First-principles data

- NaBaNdWO₆ (space group F4̄3m): r2SCAN calculated density 6.35 g/cm3, energy relative to competing phases 93 meV per atom